Calculated properties

Task: estimate the r2SCAN result for Al₅SrBa₄Ge (P-6m2).
Answer: reflectivity for light of wavelength 450 nm 47 %, reflectivity for light of wavelength 550 nm 52 %, reflectivity for light of wavelength 633 nm 53 % and reflectivity for light of wavelength 650 nm 53 %

Task: estimate the r2SCAN result for W7Mo (Im-3m).
Answer: reflectivity for light of wavelength 450 nm 52 %, reflectivity for light of wavelength 550 nm 56 %, reflectivity for light of wavelength 633 nm 55 % and reflectivity for light of wavelength 650 nm 55 %

Task: estimate the r2SCAN result for SnZnNi (P4/nmm).
Answer: reflectivity for light of wavelength 450 nm 47 %, reflectivity for light of wavelength 550 nm 49 %, reflectivity for light of wavelength 633 nm 49 % and reflectivity for light of wavelength 650 nm 48 %

Task: estimate the r2SCAN result for TiZrGe (P-62m).
Answer: reflectivity for light of wavelength 450 nm 40 %, reflectivity for light of wavelength 550 nm 47 %, reflectivity for light of wavelength 633 nm 57 % and reflectivity for light of wavelength 650 nm 58 %

Q: What does r2SCAN give for AlVTi (P6₃/mmc)?
A: The reflectivity for light of wavelength 450 nm is 54 %, the reflectivity for light of wavelength 550 nm is 59 %, the reflectivity for light of wavelength 633 nm is 56 % and the reflectivity for light of wavelength 650 nm is 55 %.

Q: What does r2SCAN give for Cu5SnP (P4/mmm)?
A: The reflectivity for light of wavelength 450 nm is 44 %, the reflectivity for light of wavelength 550 nm is 43 %, the reflectivity for light of wavelength 633 nm is 42 % and the reflectivity for light of wavelength 650 nm is 42 %.

Task: estimate the r2SCAN result for AlTiRh₂ (Fm-3m).
Answer: reflectivity for light of wavelength 450 nm 45 %, reflectivity for light of wavelength 550 nm 44 %, reflectivity for light of wavelength 633 nm 47 % and reflectivity for light of wavelength 650 nm 47 %

Q: What does r2SCAN give for Mn2TiSb (Fm-3m)?
A: The reflectivity for light of wavelength 450 nm is 51 %, the reflectivity for light of wavelength 550 nm is 55 %, the reflectivity for light of wavelength 633 nm is 56 % and the reflectivity for light of wavelength 650 nm is 55 %.

Task: estimate the r2SCAN result for MoWB₂ (Amm2).
Answer: reflectivity for light of wavelength 450 nm 56 %, reflectivity for light of wavelength 550 nm 58 %, reflectivity for light of wavelength 633 nm 66 % and reflectivity for light of wavelength 650 nm 68 %

Q: What does r2SCAN give for RhWB (Cmcm)?
A: The reflectivity for light of wavelength 450 nm is 58 %, the reflectivity for light of wavelength 550 nm is 58 %, the reflectivity for light of wavelength 633 nm is 63 % and the reflectivity for light of wavelength 650 nm is 64 %.

Task: estimate the r2SCAN result for Sn₄PtPdLa₂ (Amm2).
Answer: reflectivity for light of wavelength 450 nm 48 %, reflectivity for light of wavelength 550 nm 47 %, reflectivity for light of wavelength 633 nm 50 % and reflectivity for light of wavelength 650 nm 50 %

Task: estimate the r2SCAN result for Al₄Zn₂Ca₃ (C2/m).
Answer: reflectivity for light of wavelength 450 nm 53 %, reflectivity for light of wavelength 550 nm 61 %, reflectivity for light of wavelength 633 nm 65 % and reflectivity for light of wavelength 650 nm 65 %

Task: estimate the r2SCAN result for AgPt₂Zr₂ (P4/mbm).
Answer: reflectivity for light of wavelength 450 nm 45 %, reflectivity for light of wavelength 550 nm 47 %, reflectivity for light of wavelength 633 nm 49 % and reflectivity for light of wavelength 650 nm 49 %

Q: What does r2SCAN give for IrLu₂Li (Fm-3m)?
A: The reflectivity for light of wavelength 450 nm is 37 %, the reflectivity for light of wavelength 550 nm is 37 %, the reflectivity for light of wavelength 633 nm is 38 % and the reflectivity for light of wavelength 650 nm is 41 %.

Q: What does r2SCAN give for Hf2PdPt3 (Pmc21)?
A: The reflectivity for light of wavelength 450 nm is 43 %, the reflectivity for light of wavelength 550 nm is 49 %, the reflectivity for light of wavelength 633 nm is 55 % and the reflectivity for light of wavelength 650 nm is 56 %.

Q: What does r2SCAN give for AlMn₅Cr₄ (P4/mmm)?
A: The reflectivity for light of wavelength 450 nm is 43 %, the reflectivity for light of wavelength 550 nm is 42 %, the reflectivity for light of wavelength 633 nm is 42 % and the reflectivity for light of wavelength 650 nm is 42 %.